First-principles data

At the r2SCAN level, monoclinic OsRuN4 [P2/m] (1 + 1 superlattice) shows a mean Ru–neighbor distance (6 nearest neighbors) of 2.088 angstrom and a mean Os–neighbor distance (6 nearest neighbors) of 2.076 angstrom.